Within r2SCAN meta-GGA, a germanium dangling bond with two Si back-bonds and one Ge back-bond near the SiO2/Si0.25Ge0.75(001) interface, Si0.25Ge0.75 relaxed (1.4 Å into the Si0.25Ge0.75 from interface 1, total charge +1, reaction: Ge-H + H on an anion → bare Ge + H2) (remark: one path at one site in one model; the reactants have a lower arrangement; the same calculation in HSE06 missed its lab check) is found to have an initial state energy (EIS) with respect to the isolated neutral DB, gaseous H2 and a hole at the Si0.25Ge0.75 valence band edge of 0.72 eV.